Simulation summary

With B2GP-PLYP-D3(BJ)//ωB97X-D3(BJ), we obtain for the gas-phase dissociation AlF2Cl → AlFCl + F (remark: not checked against measurements) a bond dissociation energy at 0 K of 6.57 eV. Calculations on the gas-phase dissociation BH3(NHMe2) → BH2(NHMe2) + H with B2GP-PLYP-D3(BJ)//ωB97X-D3(BJ) (remark: not checked against measurements) yield a bond dissociation energy at 0 K of 4.25 eV. With ωB97M-V//ωB97X-D3(BJ), we obtain for the reaction SiOI2(g) → SiOI(g) + I(g) (remark: not checked against measurements) a bond dissociation energy at 0 K of 2.61 eV. Calculations on the gas-phase dissociation Ta(NEtMe)3 → Ta(NEtMe)2 + NEtMe with r2SCAN-D4//ωB97X-D3(BJ) (remark: not checked against measurements) yield a bond dissociation energy at 0 K of 3.44 eV. With B2GP-PLYP-D3(BJ)//ωB97X-D3(BJ), we obtain for the reaction IF5(g) → IF4(g) + F(g) (remark: not checked against measurements) a bond dissociation energy at 0 K of 3.68 eV. With ωB97M-V//ωB97X-D3(BJ), we obtain for the reaction SiOF(OH)(g) → SiF(OH)(g) + O(g) (remark: not checked against measurements) a bond dissociation energy at 0 K of 5.35 eV. With CCSD(T)//ωB97X-D3(BJ), we obtain for the gas-phase dissociation BMe(NMe2) → BMe + NMe2 (remark: not checked against measurements) a bond dissociation energy at 0 K of 4.05 eV. Calculations on the gas-phase dissociation GeMe3(OiPr) → GeMe2(OiPr) + CH3 with B2GP-PLYP-D3(BJ)//ωB97X-D3(BJ) (remark: not checked against measurements) yield a bond dissociation energy at 0 K of 3.36 eV. With r2SCAN-D4//ωB97X-D3(BJ), we obtain for the gas-phase dissociation WO2(NEtMe)2 → WO2(NEtMe) + NEtMe (remark: not checked against measurements) a bond dissociation energy at 0 K of 3.70 eV. With PBE0-D3(BJ)//ωB97X-D3(BJ), we obtain for the gas-phase dissociation PHF → PF + H (remark: not checked against measurements) a bond dissociation energy at 0 K of 3.00 eV. Calculations on the gas-phase dissociation InMeCl → InMe + Cl with PBE0-D3(BJ)//ωB97X-D3(BJ) (remark: not checked against measurements) yield a bond dissociation energy at 0 K of 2.84 eV. With CCSD(T)//ωB97X-D3(BJ), we obtain for the gas-phase dissociation AlOBr → AlO + Br (remark: not checked against measurements) a bond dissociation energy at 0 K of 3.73 eV.